First-principles data

1. wurtzite-structure GaN containing 12.5 at.% lithium and 25 at.% zirconium relative to total cations, cell and ions relaxed to zero stress, single Ga30Zr12Li6N48 SQS cell: r2SCAN+rVV10 (remark: not checked against measurements) static dielectric tensor component ε_11 = ε_22 at constant strain (3 ∥ c) 11.40, static k value along c at fixed strain 18.49
2. gas-phase reaction e + SiF(OH)2 → OH⁺ + SiF(OH) + 2e: CCSD(T)//ωB97X-D3(BJ) (remark: not checked against measurements) thermochemical onset at 0 K 16.31 eV